Simulation summary

When the recoil ejection of Mo from the surface of surface obtained by adding 2.5 F atoms per nm² to bare Mo(100) (out-of-plane outward kick to Mo, recoil energy 7.291 eV, surface bonds 9 Mo-Mo and 1 Mo-F, 1.70 Å below the highest atom, 0.79 nm² cell, T 0 K, one MD run) is calculated with r2SCAN molecular dynamics, the normal kinetic energy of the Mo atom at 15.09 fs is 5.61 eV, the normal kinetic energy of the Mo atom at 32.52 fs is 3.76 eV, the normal kinetic energy of the Mo atom at 51.47 fs is 2.85 eV, the normal kinetic energy of the Mo atom at 71.09 fs is 2.15 eV, the normal kinetic energy of the Mo atom at 100.51 fs is 1.40 eV and the normal kinetic energy of the Mo atom at 133.2 fs is 0.90 eV.